Ba2LaTaO6 in P21/c, #14, magnesium substitutional on lanthanum (MgLa) by r2SCAN with HSE06 band edges => zero phonon line (electron capture at charge 0) 4.11 eV, relaxation energy (electron capture at charge 0) 1.26 eV, mean phonon energy (electron capture at charge 0) 45 meV, lower bound on the Huang Rhys factor (electron capture at charge 0) 28.2, classical barrier to nonradiative capture (electron capture at charge 0) 1.61 eV, emission peak if radiative (electron capture at charge 0) 2.85 eV
ordered Sr0.5Ca0.5Te0.5Se0.5 in R3m, #160, strontium vacancy defect (VSr) by r2SCAN+rVV10 with HSE06 band edges => transition level above valence band (-1/-2) 0.79 eV, transition level below conduction band (-1/-2) 1.63 eV
AgMg2GaS4 in I-42m, #121, nitrogen substitutional on sulfur (NS), at the allowed chemical potentials that minimize its formation energy by r2SCAN with HSE06 band edges (remark: further charges may be stable) => formation energy with Fermi level in mid gap 2.72 eV
SrZr4(PO4)6 in R-3, O vacancy, site 18f at 0.0 0.18 0.09 by r2SCAN with HSE06 band edges => unpaired electrons (charge +2) 0.00, unpaired electrons (charge 0) 0.00, unpaired electrons (charge -1) 1
K5AuP2 in P63/mmc, #194, phosphorus vacancy defect (VP), at the allowed chemical potentials that minimize its formation energy by r2SCAN+rVV10 with HSE06 band edges => formation energy with Fermi level in mid gap 0.88 eV
CdInSbTe in R3m, #160, oxygen substitutional on antimony (OSb), at the allowed chemical potentials that minimize its formation energy by r2SCAN+rVV10 with HSE06 band edges => formation energy with Fermi level at valence band top (charge +1) 1.67 eV, formation energy with Fermi level at valence band top (charge 0) 2.42 eV, formation energy with Fermi level at valence band top (charge -1) 3.21 eV, formation energy with Fermi level at valence band top (charge -2) 4.40 eV, formation energy with Fermi level at valence band top (charge -3) 5.64 eV
zircon-type scandium phosphate in I41/amd, #141, aluminum substitutional on scandium (AlSc) by r2SCAN with HSE06 band edges (remark: further charges may be stable) => zero phonon line (electron capture at charge +1) 5.93 eV, relaxation energy (electron capture at charge +1) 1.20 eV, mean phonon energy (electron capture at charge +1) 82 meV, lower bound on the Huang Rhys factor (electron capture at charge +1) 14.6, classical barrier to nonradiative capture (electron capture at charge +1) 4.66 eV, emission peak if radiative (electron capture at charge +1) 4.73 eV
SrZn2(AsO4)2 in P21/c, Mn on Zn's site, site 4e at 0.43 0.07 0.72 by r2SCAN with HSE06 band edges (remark: further charges may be stable) => unpaired electrons (charge +2) 3, unpaired electrons (charge +1) 4, unpaired electrons (charge -1) 4
CaMnGe(001) surface in P4/nmm, #129, top layer Ca, then Ge by r2SCAN meta-GGA => moment within spheres of topmost atoms (Mn) 3.90 μB
chalcopyrite magnesium germanium phosphide, cobalt substitutional on magnesium (CoMg) by r2SCAN with HSE06 band edges => transition level above valence band (+1/0) 0.16 eV, transition level below conduction band (+1/0) 1.95 eV, transition level above valence band (0/-1) 1.41 eV, transition level below conduction band (0/-1) 0.70 eV
Hg3GeO4 in P1, #1 by r2SCAN+rVV10 => calculated least direct gap with spin-orbit coupling 2.53 eV
cubic scandium oxide in Ia-3, #206, nitrogen-hydrogen pair (N_O–H_i) by r2SCAN meta-GGA (remark: N_O–H_i(+5) may not be converged) => binding energy (positive if they attract) (N_O(+4) + H_i(+1) → N_O–H_i(+5)) -0.71 eV
CaMnBi2 in P4/nmm, #129, isolated Sn impurity by r2SCAN+rVV10 (remark: it replaces Bi) => heat of solution at saturation 0.29 eV, change of volume -3.4 Å³ per solute atom
Rb3Ac2BiS6 in C2/m, #12, interstitial hydrogen atom (H_i) by r2SCAN+rVV10 with HSE06 band edges => transition level above valence band (+1/-1) 2.14 eV, transition level below conduction band (+1/-1) 1.62 eV
CdZn3O4 in Pmn21, N on O's site, site 2a at 0 0.16 0.58 by r2SCAN with HSE06 band edges => emission width at 300 K (hole capture at charge -1) 0.36 eV
Pb9O4Br10(110) surface in P4/n, #85, top layer half a layer of PbBr, then Br, from the bulk band edges by r2SCAN+rVV10 => ionization energy 6.71 eV